{"compound": "marcasite-type OsTe2", "method": "LDA", "calculated Eg (direct) [eV]": 0.976}
{"compound": "chalcopyrite AlAgS2", "space_group": "#122", "system": "substitutional Pb impurity at the Ag site (Pb_{Ag}), sublattice concentration 1/8", "method": "LDA", "remark": "doubtful: it includes the strain energy of another functional's geometry", "energy of substitution [eV]": 1.96}
{"compound": "Y3As2Bi", "space_group": "#164", "method": "SevenNet-0 (machine-learned potential)", "G_Hill [GPa]": 27.27, "Young's modulus E in the Hill approximation [GPa]": 71.50, "C11 [GPa]": 93.09, "C12 [GPa]": 39.24, "C13 [GPa]": 51.52, "C33 [GPa]": 98.85}
{"compound": "2H-MoSe2", "system": "substitutional Rh impurity at the Mo site (Rh_{Mo}), sublattice concentration 1/8", "method": "TASK", "total magnetic moment per cell [μ_B]": 3, "largest atomic spin magnetic moment [μ_B]": 0.856}
{"compound": "GaCaLiF6", "space_group": "#149", "system": "(11-20) slab, slab thickness = 7.6 Å", "method": "HSE06", "E_vac − E_VBM [eV]": 10.00}
{"compound": "Ti4GaGeN2", "space_group": "P-6m2", "system": "Pb substituting for Ga, 1 in 4", "method": "HSE06", "near-Fermi-level density of states (DOS, window half-width ≈ 0.4 eV) [states/eV per atom]": 0.382}
{"compound": "BiK3As6Se12", "space_group": "#147", "system": "neutral K interstitial (K_{i}), 44-atom host supercell, chemical potentials taken from the elemental phases", "method": "HSE06", "remark": "doubtful: it includes the strain energy of another functional's geometry", "ΔEf [eV]": 0.19}
{"compound": "Al4La3Ge2", "space_group": "#12", "system": "substitutional Zn impurity at the Ge site (Zn_{Ge}), sublattice concentration 1/6", "method": "PBEsol", "energy of substitution [eV]": 1.01}
{"compound": "Pd4NiIr4", "space_group": "#44", "method": "HSE06", "near-Fermi-level density of states (DOS, window half-width ≈ 0.4 eV) [states/eV per atom]": 0.912, "ΔH_mix relative to Ir4Ni5 (I4/mmm) and Ir4Pd5 (I4/mmm) [meV per atom]": 13.71}
{"compound": "Al2Fe3Si", "space_group": "#194", "method": "PBEsol", "near-Fermi-level density of states (DOS, window half-width ≈ 0.4 eV) [states/eV per atom]": 0.620, "spin polarization near the Fermi level [%]": -34.95, "G_Hill [GPa]": 94.76, "Young's modulus E in the Hill approximation [GPa]": 243.6, "C11 [GPa]": 335.2, "C12 [GPa]": 122.6}
{"compound": "L12 Pt3In", "space_group": "Pm-3m", "system": "Ti substituting for In, 1 in 8", "method": "r²SCAN", "remark": "doubtful", "energy of substitution [eV]": -2.39}
{"compound": "Cr2ScTe4", "space_group": "#12", "system": "(001) slab, slab thickness = 18.4 Å", "method": "r²SCAN", "magnetization M [μ_B/atom]": 1.00}
{"compound": "Ti2Ru5Al3", "space_group": "P-1", "system": "Cd substituting for Al (site 1 of 2), 1 in 9", "method": "PBEsol", "energy of substitution [eV]": 2.76}
{"compound": "SiTe", "space_group": "#5", "method": "HSE06+D3", "a-axis length [Å]": 8.741, "unit cell dimension b [Å]": 4.069, "cell length c [Å]": 7.420, "theoretical density [g/cm^3]": 4.156, "nearest-neighbor distance averaged over all atoms [Å]": 2.450, "angle β between the conventional lattice vectors a and c [°]": 109.5}
{"compound": "MgTiAu4", "system": "(010) film, about 9 Å thick ({001} on the underlying tetragonal axes), with Hg for the outermost Au", "method": "PBEsol", "nearest-neighbor distance averaged over all atoms [Å]": 2.811, "thickness excluding van der Waals radii [Å]": 7.699, "dNN between a substituted site and the rest of the film [Å]": 2.921}
{"compound": "La2Si2O7", "space_group": "#12", "system": "(110) slab, slab thickness = 11.4 Å", "method": "HISS", "calculated Eg (direct) [eV]": 6.059}